Calculated properties

compound, symmetry, theory, remark, net magnetic moment μ [Bohr magnetons per atom]
ZrYO2N, Pnma, r2SCAN meta-GGA, -, 0.00
ZnFe3, Pm-3m, DFT (PBE), -, 1.84
Ni4YSi, Cmmm, r2SCAN meta-GGA, -, 0.00
Fe2O5C, Cmm2, DFT (PBE), -, 0.00
GaIrTi, Pnma, r2SCAN meta-GGA, -, 0.00
CrCoGe, P-62m, DFT (PBE), -, 0.33
CrRb2H5, P4/mmm, r2SCAN meta-GGA, -, 0.00
Ni4TeSe3S4, R3, r2SCAN meta-GGA, -, 0.00
CrAgCs2I6, Fm-3m, r²SCAN+rVV10, -, 0.00
SrHfB2O6, P-31c, r2SCAN meta-GGA, -, 0.00
ThInBaTlTe5, Cmc21, r²SCAN+rVV10, -, 0.00
CuBaLi3Se3, Pmm2, r²SCAN+rVV10, -, 0.00
GaGd3C3, Pmma, r2SCAN meta-GGA, -, 0.00
GaCd2NaTe4, I-4m2, HSEsol, -, 0.00
sulvanite-type TaCu3Se4, P-43m, HSE06 hybrid DFT, -, 0.00
Lu2CaO4, R3m, r2SCAN meta-GGA, -, 0.00
Bi4Ag3Li9, P-43m, r2SCAN meta-GGA, -, 0.00
ordered Rb0.5K0.5Te, P-62m, r2SCAN meta-GGA, -, 0.00
TbB2C, Pbam, DFT (PBE), 4f moments left out, 0.00
MgGa2Te4, I-42m, rev-vdW-DF2, -, 0.00
BaAg3KS3, P-6c2, r²SCAN+rVV10, -, 0.00
cubic perovskite RbGeBr3, -, r²SCAN+rVV10, -, 0.00
Ga2Rh3Y, Imma, r2SCAN meta-GGA, -, 0.00
Pt3MgB, P-62m, r2SCAN meta-GGA, -, 0.00